Computed values

When a Pt dopant on a Si site in 4H-SiC (4H polytype, charge -1, spin 3/2, on the hexagonal site of Si, about C3v symmetry, nucleus: Pt with 4 C at 2.07 to 2.09 Å, part of the defect and with the most spin) is calculated with PBEsol on HSE06 geometries (remark: transition-metal guests' couplings missed their lab check; much of the isotropic part may be the PAW potential's error; the orbital term is left out, and may be large), the isotropic ¹⁹⁵Pt hyperfine coupling a is -254 MHz.
When a Pt dopant on a Ga site in wurtzite GaN (charge -1, spin 1, about C3v symmetry, nucleus: Pt with 4 N at 2.09 to 2.18 Å, part of the defect and with the most spin) is calculated with r²SCAN on HSE06 geometries (remark: transition-metal guests' couplings missed their lab check; much of the isotropic part may be the PAW potential's error; the orbital term is left out, and may be large; in a test radical the isotropic part was over 25% off the all-electron value), the isotropic ¹⁹⁵Pt hyperfine coupling a is -219 MHz.
When Pt at a substitutional site in diamond-cubic Ge (space group Fd-3m) (at the measured lattice, charge -1, spin 1/2, about Cs symmetry, nucleus: Pt with 4 Ge at 2.37 to 2.39 Å, part of the defect and with the most spin) is calculated with HSE (remark: transition-metal guests' couplings missed their lab check; sensitive to the k-mesh; much of the isotropic part may be the PAW potential's error; rough, as it's sensitive to the k-mesh; the orbital term is left out, and may be large), the isotropic ¹⁹⁵Pt hyperfine coupling a is -249 MHz.
When Pt on Ge's site in rutile GeO2 (space group P42/mnm) (charge +1, spin 1/2, about D2h symmetry, nucleus: Pt with 6 O at 1.91 to 1.95 Å, part of the defect and with the most spin) is calculated with r²SCAN on HSE06 geometries (remark: transition-metal guests' couplings missed their lab check; much of the isotropic part may be the PAW potential's error; the orbital term is left out, and may be large; in a test radical the isotropic part was over 25% off the all-electron value), the isotropic ¹⁹⁵Pt hyperfine coupling a is -378 MHz.
When a Pt–Ga defect pair (Pt_{Si}–Ga_{Si}) in diamond cubic Si (space group Fd-3m) (charge 0, spin 1/2, about Cs symmetry, nucleus: Pt with 3 Si at 2.33 to 2.35 Å and 1 Ga at 2.50 Å, part of the defect and with the most spin) is calculated with PBEsol on HSE06 geometries (remark: transition-metal guests' couplings missed their lab check; much of the isotropic part may be the PAW potential's error; the orbital term is left out, and may be large), the isotropic ¹⁹⁵Pt hyperfine coupling a is -102 MHz.